Simulation summary

Compound; Space group; Method; Remark; ΔH_mix relative to CsSe3 (P-1) and RbSe3 (P-1) [meV atom⁻¹]
ordered Cs0.25Rb0.75Se3; P1; HSEsol; doubtful: it includes the strain energy of another functional's geometry; 1.982